DFT results

model SiOCH (amorphous SiO₂, methylated, Si-CH₃: 2.8/nm², OH: 1.4/nm²) after the step MoOF₄ + O-H* → O-MoOF₃* + HF, reaction MoOF3* + H2 → MoHF3(OH)*, 1.45 nm² periodic slab model / rev-vdW-DF2//r²SCAN+rVV10 (remark: not checked against measurements; one patch of a glass that a learned potential made; the reference surface relaxed to a lower form; the slab may have a lower form) / ΔETS (vs. separated reactants) 2.04 eV / reaction energy from the separated reactants to the adsorbed products 1.07 eV
bare a-InGaZnO₄ surface, Cl atom (bonded to Al, and to In of the surface) of intact adsorbed AlCl3, coverage 0.86 × 10¹⁴ cm⁻² / HSE06 ΔSCF on r²SCAN+rVV10 geometries (remark: not checked against measurements; one small patch, and a learned potential made the glass) / ΔEB(Cl 2p3/2) relative to Al-bonded Cl in AlCl₃ gas -1.63 eV